PBEsol+DMFT predicts that W2VSnS8 in Imm2 (-2.25% (010) biaxial strain, out-of-plane dimension fixed) has a largest lasting moment of a d shell in the paramagnet of 0.952 μB, a largest instantaneous moment of a d shell of 1.942 μB and a mass enhancement of the quasiparticles of 2.095.
PBEsol+DMFT predicts that FePdNi in Amm2 has a largest lasting moment of a d shell in the paramagnet of 2.662 μB and a largest instantaneous moment of a d shell of 2.840 μB.
PBEsol+DMFT gives Y3Fe2Au in P4/mmm (remark: doubtful: the cell's symmetry or starting geometry may have kept it from a lower structure) a largest lasting moment of a d shell in the paramagnet of 1.545 μB and a mass enhancement of the quasiparticles of 3.087.
PBEsol+DMFT predicts that TiCu3Al2 in P6_3/mmc has a largest lasting moment of a d shell in the paramagnet of 0.254 μB, a largest instantaneous moment of a d shell of 1.695 μB and a mass enhancement of the quasiparticles of 1.158.
PBEsol+DMFT predicts that Mo2Au in I4/mmm has a largest lasting moment of a d shell in the paramagnet of 0.072 μB, a largest instantaneous moment of a d shell of 1.777 μB and a mass enhancement of the quasiparticles of 1.122.
PBEsol+DMFT gives ErCuO3 in R-3c (remark: not the ground state) a largest lasting moment of a d shell in the paramagnet of 0.124 μB, a largest instantaneous moment of a d shell of 0.950 μB and a mass enhancement of the quasiparticles of 1.336.
PBEsol+DMFT gives La4Co3Zn in Pmm2 (using the La4Pt3Zn cell parameters) a largest lasting moment of a d shell in the paramagnet of 0.402 μB, a largest instantaneous moment of a d shell of 1.495 μB and a mass enhancement of the quasiparticles of 1.433.
PBEsol+DMFT gives ScVTa2O8 in P2 ((001)-plane biaxial strain: -3%) a largest lasting moment of a d shell in the paramagnet of 1.940 μB and a largest instantaneous moment of a d shell of 2.142 μB.
PBEsol+DMFT predicts that Zr3Pd4In2 in P-3m1 (at 9 gigapascals) has a largest lasting moment of a d shell in the paramagnet of 0.015 μB, a largest instantaneous moment of a d shell of 0.807 μB and a mass enhancement of the quasiparticles of 1.005.
PBEsol+DMFT predicts that Cs2LiRhF6 in P-3m1 has a largest lasting moment of a d shell in the paramagnet of 0.000 μB and a largest instantaneous moment of a d shell of 0.807 μB.
PBEsol+DMFT predicts that CaCu2O3 in Pmmn (+1.5% uniaxial strain along [100]) has a largest lasting moment of a d shell in the paramagnet of 0.823 μB and a largest instantaneous moment of a d shell of 0.930 μB.
PBEsol+DMFT predicts that ordered W0.5Mo0.5Te2 in Cmm2 has a largest lasting moment of a d shell in the paramagnet of 0.045 μB and a largest instantaneous moment of a d shell of 1.783 μB.